Calculations on D513 Ni2Al3(11-20) with one adsorbed H atom per cell (cell cross-section parallel to the surface: 135 Å²) with r2SCAN meta-GGA yield an average Ni-H bonding distance, added atoms to substrate atoms of 1.66 angstrom.